DFT results

* NaIBr6 [#148]: r2SCAN0+SOC calculated energy band gap 3.10 eV
* ScTlSSe [#187]: LDA calculated energy band gap 0.44 eV
* Ga7As3Sb4 [R3m], on the lattice of In7As3Sb4: r2SCAN0+SOC (remark: doubtful: the k-mesh, or the interpolation on it, may be too coarse) calculated minimum direct energy gap 0.382 eV
* Zr2VMo [#225]: BEEF-vdW (remark: not the ground state) elastic constant C12 93.31 GPa, elastic constant C44 34.71 GPa, maximum local spin moment 2.096 μB, ν (Hill average) 0.357, polycrystalline longitudinal sound velocity 4.973 km s⁻¹, polycrystalline shear wave velocity 2.342 km s⁻¹
* Ti3Mo2Pt [#123], 4 GPa: PBEsol density of electronic states g(E) within roughly 0.2 eV on either side of the Fermi level 0.966 states/eV per atom
* BeCd2Te3 [#156], (0001) in-plane biaxial strain of -1.2%: r2SCAN (remark: without LO-TO splitting) highest Γ-point phonon frequency 473 cm⁻¹
* AlN [#160]: sX-LDA calculated energy band gap 4.84 eV; vs measured: AlN (P63mc): band gap = 6.23 eV (300 K)
* LiBiOSe [#129], (001) in-plane biaxial strain of -0.75%: M06 calculated energy band gap 3.00 eV